First-principles data

[Meep, on r2SCAN] LaMg4Tl2 in P42/mnm: wire-grid extinction ratio at 193 nm = 2.4 dB, wire-grid transmittance at 193 nm = 26 %
[r2SCAN+DMFT at 600 K with J = 0.1 eV] 6H-Ba3InRu2O9, j: 0.1, double counting: following, bands: r2scan, kelvin: 600: resistivity's change with a tenth of the assumed scattering rate = 30 %, paramagnet's electronic thermal conductivity at 600 K by DMFT = 1.2 W/(m K)
[r²SCAN] Ti3InB(110) surface in Pm-3m: surface energy = 2.37 J/m²
[Boltzmann equation in r2SCAN+rVV10, with Cd's mass set to 65.4] Mg2HgCdSe4 in I-42m, temperature: 300, grain: 50, mass of: Cd, mass: 65.4: share of the lattice thermal conductivity that is tunnelling between modes at 300 K by the Boltzmann equation in r2SCAN, with one element's mass changed = 5.79 %, share of the heat-carrying phonons' scattering that is by four-phonon collisions at 300 K by the Boltzmann equation in r2SCAN, with one element's mass changed = 27.3 %, free path beyond which half of the heat is carried at 300 K by the Boltzmann equation in r2SCAN, with one element's mass changed = 19.0 nm, lattice thermal conductivity along a at 300 K by the Boltzmann equation in r2SCAN, with one element's mass changed = 2.14 W/(m K), lattice thermal conductivity along b at 300 K by the Boltzmann equation in r2SCAN, with one element's mass changed = 2.14 W/(m K), lattice thermal conductivity along c at 300 K by the Boltzmann equation in r2SCAN, with one element's mass changed = 1.45 W/(m K)
[r²SCAN] AgZnGaTe3 in C2221, temperature: 300: lattice thermal conductivity along c at 300 K by the Boltzmann equation in r2SCAN = 3.10 W/(m K), rise in the lattice thermal conductivity in r2SCAN at 300 K with one isotope of each element = 0.83 %
[r2SCAN+rVV10] PbSnS2 in Pmc21: net moment = 0.00 μB per atom
[r²SCAN] Cu2ZnSiTe2Se2 in C2: volume = 23.8 Å³ per atom
[HSE06+D3] BiSb3Se6 in R3m: net moment = 0.00 μB per atom
[r²SCAN] LiMnTiO4(001) surface in P4322: ionization potential = 5.21 eV
[r2SCAN's bands fitted to HSE06's (with spin-orbit coupling)] ZnIn2GeN4 in I-42m: band gap of the bands used, in HSE06 with spin-orbit coupling = 1.54 eV
[r²SCAN] LiSc3Rh4 in R-3m, (11-23) surface: surface energy = 1.89 J/m²
[r²SCAN] Hf2S (dihafnium sulfide) in P63/mmc, (10-11)-oriented surface: surface energy = 1.91 J/m²
[r²SCAN] SrPd2Au4 in I4/mmm, (100) surface: work function = 4.59 eV
[r2SCAN+rVV10] Y2Co3 in Cmce: energy of formation = -0.10 eV per atom
[Boltzmann equation in PET-MAD, on a structure that the potential relaxed and DFT didn't] InAs (indium monoarsenide), temperature: 300, grain: 20: share of the lattice thermal conductivity that is tunnelling between modes at 300 K by the Boltzmann equation in a learned potential = 1.16 %, share of the heat-carrying phonons' scattering that is by four-phonon collisions at 300 K by the Boltzmann equation in a learned potential = 19.5 %, free path beyond which half of the heat is carried at 300 K by the Boltzmann equation in a learned potential = 448.3 nm, lattice thermal conductivity along a at 300 K by the Boltzmann equation in a learned potential = 23.73 W/(m K), lattice thermal conductivity along b at 300 K by the Boltzmann equation in a learned potential = 23.73 W/(m K), lattice thermal conductivity along c at 300 K by the Boltzmann equation in a learned potential = 23.73 W/(m K) [measured: thermal conductivity = 0.26 W/(cm K) (300 K), thermal conductivity = 0.27 W/(cm K), or 27 W/(m K) (cubic, 300 K)]
[r²SCAN] ZrFe3 in Pm-3m: density = 7.64 g/cm³, energy above competing phases = 337 meV/atom, cohesive energy = 4.74 eV/atom, states at Fermi level = 1.25 per eV per atom